formula & space group & system & functional & remark & result \\
\hline
monazite-type calcium selenate & - & neutral Ca vacancy, 24-atom cell & DFT-r2SCAN & - & net spin moment of the cell 2 μB; largest spin moment on one atom 0.606 μB \\
cubic barium silver silicide (BaAgSi) & P2$_1$3, no. 198 & (001) surface plane, 13.6 Å film & DFT (LDA) & doubtful: it includes the strain energy of another functional's geometry & surface energy 0.9 J/m² \\
trigonal K$_3$Cl$_2$I & P-3m1, no. 164 & - & DFT-HSE06 & - & theoretical band gap 4.7 eV \\
ScAsSe & Pnma & (001) surface, 9.0 Å film & HISS & - & ionization potential 5.2 eV \\